Computed values

Q: What does BEEF-vdW give for vanadium-site gallium (Ga_V) in trirutile Ta2VO6 (1 out of 4) (remark: not the ground state; doubtful: it includes the strain energy of another functional's geometry)?
A: The ΔE_sub is 1.97 eV.

Task: estimate the DFT-r2SCAN result for vanadium-site germanium (Ge_V) in MgCo2V2O8 (#12) (1 out of 4).
Answer: ΔE_sub 3.59 eV

Q: What does PET-OMat-S+D3(BJ) (machine-learned potential) give for S substituting for As (site 7 of 7) in InGa5AlAs7 (Cm) (1 in 21)?
A: The ΔE_sub is -0.41 eV.

Task: estimate the DFT-PBEsol result for N substituting for O (next to 2 Ca and 2 Sn) in Ca3Sn2O7 (Cmc21) (1 in 14).
Answer: ΔE_sub 5.07 eV